According to DFT (PBEsol), Sc on W's site at the 1/2⟨111⟩ 71° mixed dislocation in W in Im-3m (Burgers vector 1/2⟨111⟩, line along ⟨111⟩, glide plane (110), one defect per 8.2 Å of line) has a distance from Sc to its nearest atom (at the core) of 2.75 Å, a Löwdin charge of Sc (at the core) of 0.24 e, a distance of its best site from the core's centre of 2.3 Å and an excess Voronoi volume of its best site in the clean core of 13.0 %.